Calculations on Ga₂AlNSb₂ (Imm2) with PET-OMat-S (machine-learned potential) (remark: without LO-TO splitting) yield a highest phonon wavenumber at q = 0 (without LO–TO splitting) of 495 cm⁻¹. With DFT-LDA, we obtain for NaCa₄B₃N₆ (Im-3m) a volume of 13 Å^3/atom. With HSE06 hybrid DFT, we obtain for Au2Al2S2TeSe (P1) a calculated direct gap Eg,dir of 2.686 eV. With DFT (PBEsol), we obtain for CaZnPtGe₂ (I-4m2) (remark: doubtful: the cell is unstable against strain in DFT) a K0 of 92 GPa.